Task: estimate the PBEsol+D3(BJ) result for C4H12F4O2Se2Sn2 (P-1) (+1.2% uniaxial strain along [100]) (remark: doubtful: the cell may not be fully relaxed).
Answer: harmonic average of the effective mass of holes over crystal directions 2.518 m0

Task: estimate the LDA result for barium metasilicate (Pm-3m) (on the lattice of SrSiO3).
Answer: harmonic average of the effective mass of holes over crystal directions 0.662 m0

Task: estimate the r2SCAN result for MgMnMo2O8 (P2) (+0.5% biaxial strain in the (010) plane).
Answer: harmonic average of the effective mass of holes over crystal directions 1.437 m0, maximum local spin moment 4.366 μ_B, energy relative to the unstrained structure 0.379 meV/atom and average in-plane normal stress (+ tensile, − compressive) 1.284 GPa

Task: estimate the r2SCAN result for strontium hafnium sulfide (Cmcm).
Answer: harmonic average of the effective mass of holes over crystal directions 0.883 m0

Q: What does r2SCAN give for AgIn4AlSe8 (P-42m) (remark: doubtful)?
A: The harmonic average of the effective mass of holes over crystal directions is 1.033 m0.

Q: What does optPBE-vdW give for Sr2LaO3F (P4/nmm) (remark: doubtful)?
A: The harmonic average of the effective mass of holes over crystal directions is 1.297 m0.

Q: What does r2SCAN give for BaMg2P2O8 (P-3) (-2% biaxial strain in the (0001) plane) (remark: doubtful)?
A: The harmonic average of the effective mass of holes over crystal directions is 8.149 m0.

Q: What does rVV10 give for C3H6Cl6Si3 (P-1)?
A: The harmonic average of the effective mass of holes over crystal directions is 2.700 m0.

Task: estimate the r2SCAN result for K2InScI6 (R3).
Answer: harmonic average of the effective mass of holes over crystal directions 1.114 m0

Task: estimate the rVV10 result for C8H6S2 (P2_1/c) (+1.5% uniaxial strain along [001], other dimensions held).
Answer: harmonic average of the effective mass of holes over crystal directions 3.921 m0, energy relative to the unstrained structure 0.151 meV/atom and σ (uniaxial, tension positive) 0.221 GPa

Task: estimate the rVV10 result for pentaerythritol (C5H12O4) (at 6 GPa).
Answer: harmonic average of the effective mass of holes over crystal directions 2.009 m0

Q: What does r2SCAN give for Li5PO (P4/mmm)?
A: The harmonic average of the effective mass of holes over crystal directions is 0.393 m0.

Q: What does LDA give for SrAg2Te2 (C2/c)?
A: The harmonic average of the effective mass of holes over crystal directions is 0.332 m0.

Task: estimate the PBEsol result for AlIn2Ga2N5 (Immm).
Answer: harmonic average of the effective mass of holes over crystal directions 0.539 m0

Q: What does r²SCAN+D3(BJ) give for Hf3Zr2SSe9 (P3m1)?
A: The harmonic average of the effective mass of holes over crystal directions is 0.293 m0.

Task: estimate the PBEsol result for ordered Sn0.25Ge0.75O2 (C2/m) (+1% uniaxial strain along [100]).
Answer: harmonic average of the effective mass of holes over crystal directions 1.357 m0, energy relative to the unstrained structure 0.416 meV/atom and σ (uniaxial, tension positive) 1.579 GPa